We ran DFT (r2SCAN) on an In atom (bonded to 5 O; to 6 O without the defect; 2.37 Å from the defect) at an O vacancy (charge +2; the missing O was bonded to 4 In; nearest metals In at 2.4 Å, In at 2.4 Å, In at 2.4 Å, In at 2.5 Å and In at 3.1 Å) in amorphous form of In2O3 (remark: not checked against measurements; a learned potential made the glass; without the cell's charged background, about 0.2 eV higher per unit of positive charge; with the core hole its sign may differ) and found that its initial-state In 1s core-level shift (CLS) from the mean In binding energy in the defect-free film is 0.65 eV and its In 1s BE shift (initial state only, same atom, defective minus pristine) is 0.28 eV.
When an In atom (bonded to 6 O; 2.68 Å from the defect) at interstitial H (charge +1; as a hydroxyl; nearest metals Zn at 2.3 Å, In at 2.6 Å, In at 2.7 Å, In at 2.7 Å and In at 2.8 Å) in In-Zn-O in the amorphous phase (In:Zn at. ratio 2:1) is calculated with DFT (r2SCAN) (remark: not checked against measurements; a learned potential made the glass; the structure isn't a minimum in HSE06; without the cell's charged background, about 0.2 eV higher per unit of positive charge; with the core hole its sign may differ), the initial-state In 1s core-level shift (CLS) from the mean In binding energy in the defect-free film is -0.18 eV and the In 1s BE shift (initial state only, same atom, defective minus pristine) is 0.10 eV.
We ran DFT (r2SCAN) on an In atom (bonded to 5 O; 2.74 Å from the defect) at interstitial H (charge +1; as a hydroxyl; nearest metals Ga at 2.6 Å, Zn at 2.6 Å, In at 2.7 Å, In at 2.7 Å and In at 2.7 Å) in amorphous InGaZnO_x (In/Ga/Zn molar ratio 2/3/1) (remark: not checked against measurements; a learned potential made the glass; the structure isn't a minimum in HSE06; includes a lasting rearrangement of the glass; without the cell's charged background, about 0.2 eV higher per unit of positive charge; with the core hole its sign may differ) and found that its initial-state In 1s core-level shift (CLS) from the mean In binding energy in the defect-free film is -0.02 eV and its In 1s BE shift (initial state only, same atom, defective minus pristine) is -0.15 eV.
When an In atom (bonded to 5 O; 3.02 Å from the defect) at two interstitial H from a split H2 (charge 0; as one H on metal and a hydroxyl; the metals nearest to either H are In at 1.7 Å, Ga at 2.5 Å, In at 2.7 Å, In at 2.8 Å and In at 3.0 Å) in In-Ga-O in the amorphous phase (In:Ga at. ratio 2:1) is calculated with DFT (r2SCAN) (remark: not checked against measurements; a learned potential made the glass; with the core hole its sign may differ), the initial-state In 1s core-level shift (CLS) from the mean In binding energy in the defect-free film is 0.20 eV and the In 1s BE shift (initial state only, same atom, defective minus pristine) is 0.12 eV.